| compound | symmetry | case | method | mean density of states in a window of roughly ±0.4 eV centred on E$_{F}$ [states/eV per atom] |
|---|---|---|---|---|
| cubic Ta$_{15}$W intermetallic | Pm-3m, cubic | vanadium-on-Ta substitution (site 1 of 4), 1 in 30 | HSE06 hybrid DFT | 1.046 |
| Zr3O | R-3c | Se substituting for O, 1 in 8 | vdW-DF-cx | 0.672 |